Task: estimate the DFT (PBEsol) result for a sheet of Sb2S3 (+1% biaxial strain in its plane).
Answer: mean nearest-neighbour (NN) spacing 2.704 angstrom, out-of-plane distance between the outermost atoms 6.394 angstrom, smallest first-neighbour distance of antimony 2.662 angstrom and distance from antimony to the furthest atom in its first coordination sphere 2.871 angstrom

Task: estimate the GFN1-xTB (tight binding) result for monoclinic NbW₃S₄Se₄ in Pm, no. 6 (uniaxial strain ε = -1.5% along [010]).
Answer: DOS near EF (about ±0.4 eV) 0.311 states/eV per atom, strain energy 1.921 meV/atom and uniaxial stress (tension positive) -2.290 GPa

Q: What does CHGNet 0.3.0 (machine-learned potential) give for LiFeHf2O6 in Amm2 (remark: not the ground state)?
A: The cell volume per atom is 13.9 Å³/atom.

Task: estimate the DFT (PBE) result for a 2D sheet of CrBi₂S₂Te₂.
Answer: magnetic moment per atom 0.57 μB per atom

Task: estimate the r2SCAN meta-GGA result for tetragonal Ta₂PbSiGe₄ in P-42m, no. 111 (biaxial ε∥ = +2%, (001) plane).
Answer: calculated energy gap 0.00 eV

Q: What does DFT (PBEsol) give for rhombohedral Nb₂CN in R-3m, no. 166 ((10-10)-plane biaxial strain: +1.5%, cell clamped out of plane)?
A: The calculated energy gap is 0.00 eV.

Task: estimate the DFT (PBEsol) result for monoclinic CoPt₂NiAl₄ in Pm, no. 6.
Answer: cell volume per atom 13.1 Å³/atom

Task: estimate the PBE0 result for Sc3InAl2N6 in C2 (-3% uniaxial strain along [001]).
Answer: calculated energy gap 3.06 eV